reaction Ru(tmm)(CO)3* → Ru(CH2C(CH)CH2)(CO)3* + H* on Ru(10-15) precovered with 2.4 tmm per nm², 1.69 nm² cell, tmm: trimethylenemethane / harmonic transition-state theory on rev-vdW-DF2 (remark: this method missed its lab check on clean surfaces' barriers; a ligand is bound by another atom than usual; the barrier may be far too high, as the path may not begin at the reactant's lowest pose; may be too fast, as any rise to the separated fragments isn't counted) / log10(k1/s⁻¹), forward step, T = 200 °C: 8.0 / log10(k1/s⁻¹), forward step, T = 300 °C: 9.1 / log10(k1/s⁻¹), forward step, T = 400 °C: 10.0